Computed values

SnRb$_4$O$_4$ (P-1), under uniaxial strain of +3% in the [100] direction | DFT-PBE | longest Rb–neighbour distance in the first coordination sphere 3.543 angstrom | average Poisson strain -0.943 %